## MnO (R-3m), +2% uniaxial strain along [11-20]
DFT (PBE) results
effective mass of electrons: 0.33 m0

## NbO2 (niobium(IV) oxide) (I4_1/amd, tetragonal), -3% (001) biaxial strain
DFT (PBEsol) results
density of states N(E) averaged over approximately E_F ± 0.2 eV: 0.202 states/eV per atom
total energy per atom referenced to zero strain: 55.19 meV/atom
avg. in-plane stress (+ = tension): -26.97 GPa